Simulation summary

Formula, Space group, Case, Theory, Mean distance from Ta to its 8 nearest neighbours [Å]
TaWMo4, "Cmme, no. 67", 2 + 2 superlattice, DFT-r2SCAN, 2.774